Simulation summary

InGa4N2As3 (R3m) by DFT-r2SCAN => volume 19 A^3/atom
V₂InC (P6₃/mmc) by DFT-PBEsol => volume 13 A^3/atom